Calculated properties

Formula, Space group, Theory, E_f [eV atom⁻¹], experiment
IrLa4O7, #12, DFT-r2SCAN, -3.15, -
AlNaO4Pt, #74, r2SCAN+rVV10, -1.93, -
Cu2KS3, #63, DFT-r2SCAN, -0.56, -
Ge3Mg2O8, #12, DFT-r2SCAN, -2.19, -
Nb3Sb2Te5, #217, r2SCAN+D4, -0.49, -
BaN2Th, #194, DFT-r2SCAN, -1.43, -
Cu7Mn11O24, #1, r2SCAN+U, -1.58, -
MnNbOF5·4H2O, P21, r2SCAN+rVV10, -1.91, -
CuAu-I-type IrMn, -, DFT-r2SCAN, -0.47, -
Ca2CuGe2, #12, DFT-r2SCAN, -0.61, -
alpha-NaO2V, -, DFT-r2SCAN, -2.40, -
Cu2Sb-type manganese aluminum germanide, -, DFT-r2SCAN, -0.20, -
Cs2F8Ni3, #12, r2SCAN+U, -2.50, -
Li2O, Fm-3m, r2SCAN+rVV10, -2.00, formation enthalpy -142.3 kcal/mol (298 K)
SZr2, #58, DFT-PBEsol, -1.25, -
half-Heusler MnPtSb, -, DFT-r2SCAN, -0.61, -
BFeLiO3, #15, r2SCAN+U, -2.00, -
L21 AlHfPd2, -, DFT-r2SCAN, -0.85, -
Ag2HfO6Te, #146, DFT-r2SCAN, -1.57, -
Ga3S6Sc, #146, DFT-r2SCAN, -0.98, -
Co8Sc3Sn, #156, DFT-r2SCAN, -0.23, -
chlorine trifluoride, #62, r2SCAN+rVV10, -0.73, -
IrLi5Zn2, #55, DFT-r2SCAN, -0.18, -
nickel(II) chromate, #63, DFT-r2SCAN, -1.65, -
spinel tritin tetranitride, #227, DFT-HSE06, 0.23, -
Nb2O6Sc, #136, DFT-r2SCAN, -3.13, -
HfPtAl, P-62m, DFT-r2SCAN, -1.12, -
ordered Sr0.25Ca0.75O, #221, DFT-r2SCAN, -3.12, -
Fe17Mn12, #42, DFT-r2SCAN, 0.17, -
GeLa2Ni4P3, #99, DFT-r2SCAN, -0.98, -
AlCuSTe, #9, r2SCAN+rVV10, -0.64, -
Na2LiGaAs2, Cmce, DFT-HSE06, -0.64, -